| compound | symmetry | functional | result |
|---|---|---|---|
| Co3TeO6 | R3 | r2SCAN+U | formation energy -1.29 eV per atom |
| Mg2Rh4Zn2B | I4/mmm | r2SCAN | quadrupole coupling size (B) 1.70 MHz; highest NQR line (B) 0.849 MHz |